DFT results

At the r²SCAN+rVV10 level, a perovskite superlattice with BaTiO$_3$ and BaZrO$_3$ layered parallel to the (110) plane (1 cation layers alternating with 1, no applied stress, P4mm space group) (remark: not checked against measurements) shows an effective CN of Zr atoms of 6, a maximum deviation of zirconium from its ideal crystallographic position of 0.05 Å, a mean titanium–ligand distance of 1.935 Å, a length of the shortest bond to any titanium atom of 1.804 Å, an effective CN of Ti atoms of 5 and a maximum deviation of titanium from its ideal crystallographic position of 0.21 Å.
According to r²SCAN+rVV10, Pbca-ZrO$_2$ (antipolar orthorhombic polymorph) (in-plane lattice fixed to the polar phase's (011) plane at -3% biaxial strain, most stable orientation of this phase) has an average effective coordination number of Zr of 6.8, a mean Zr bond length of 2.129 Å, an average effective coordination number of O of 3.4 and a mean O bond length of 2.127 Å.
At the r²SCAN+rVV10 level, perovskite SrZrO3 with 1 Y for Zr and 1 Nb for Zr in 8 formula units (lowest arrangement found, stress-free, space group P-1) (remark: not checked against measurements) shows an effective CN of Zr atoms of 6, a maximum deviation of zirconium from its ideal crystallographic position of 0.00 Å, a mean niobium–ligand distance of 2.002 Å, a length of the shortest bond to any niobium atom of 1.957 Å, an effective CN of Nb atoms of 5.9 and a maximum deviation of niobium from its ideal crystallographic position of 0.00 Å.